Formula	Symmetry	Functional	Result	measured
BaCu2(BO3)2	I4/mcm	DFT (r2SCAN)	spin polarisation of a current along its best direction 0.0 %; largest altermagnetic splitting 0.00 eV; mean altermagnetic splitting 0.000 eV; lead of the best altermagnetic order over the best other -3.0 meV per magnetic atom	-
Rb2Pb2TeSe2	C2/c	r2SCAN+rVV10	magnetic moment 0.00 μB per atom	-
Mg2Ni5In3	R-3m	DFT (r2SCAN)	formation energy -0.18 eV per atom	-
rock-salt lanthanum monophosphide	Fm-3m	DFT (PBE)	calculated band gap 0.00 eV	-
Si2NH7	P21	r2SCAN+D4	formation energy -0.17 eV per atom	-
LaLuF6	P1	DFT (r2SCAN)	formation energy -4.41 eV per atom	-
SnGeS2	Cm	r2SCAN+rVV10	formation energy -0.38 eV per atom	-
SiH3	P21/c	r2SCAN+D3	volume 13.1 Å³ per atom	-
rock-salt hafnium monocarbide	Fm-3m	DFT (PBE)	density 12.58 g/cm³; cohesive energy 8.06 eV/atom; states at Fermi level 0.14 per eV per atom	density = 12.67 g/cm³ (NaCl type, X-ray density), cohesive energy = 1510 kJ/mol (B1)
ScInF6	R-3	DFT (r2SCAN)	magnetic moment 0.00 μB per atom	-
Ta7Rh3B8	P6/mmm	DFT (PBE)	density 13.34 g/cm³; energy above competing phases 43 meV/atom; cohesive energy 7.59 eV/atom; states at Fermi level 0.51 per eV per atom	-
SiBr2F2	Fmm2	hybrid DFT (HSE06)	calculated band gap 6.43 eV	-
NaInTe2	R-3m	r2SCAN+rVV10	magnetic moment 0.00 μB per atom	-
zircon-type lutetium orthophosphate	I41/amd	r2SCAN+D3	magnetic moment 0.00 μB per atom	-
MnVO(PO4)	C2/c	DFT (r2SCAN)	density 3.98 g/cm³; cohesive energy 5.62 eV/atom	-
PdS2	P-3m1	vdW-DF-cx	exfoliation energy 31.7 meV/Å²	-